Computed values

Li15Mn7SbO24 in C2 by r²SCAN+U (remark: the magnetic order is undecided) => magnetic moment 0.45 μB/atom
Tl2AgBS3 in R3 by r²SCAN+rVV10 => magnetic moment 0.00 μB/atom